Calculations on a full inhibitor layer of pentanenitrile (bound by BuCN → C5H8N* + ½ H2) on bare Ru(0001) (1.57 nm² cell, 2.5 molecules per nm²) with r2SCAN+rVV10 yield a mean length of the C-Ru bonds to the surface of 2.21 Å, a mean length of the N-Ru bonds to the surface of 2.10 Å, a mean Bader charge of a molecule's largest adsorbed fragment of -1.06 e and a change in the cell's dipole moment from the uninhibited surface (positive if its positive end points outward) of 1.21 e Å.